Calculated properties

H interstitial at the Te-core 30° Shockley partial dislocation in zinc telluride (F-43m, no. 216) (Burgers vector 1/6⟨112⟩, line along ⟨110⟩, glide plane (111), lowest core structure found, one defect per 17.3 Å of line) was studied in r²SCAN, where its distance from H to its nearest atom (in the bulk, charge +1) equals 1.69 Å and its Löwdin charge of H (in the bulk, charge +1) equals -0.10 e.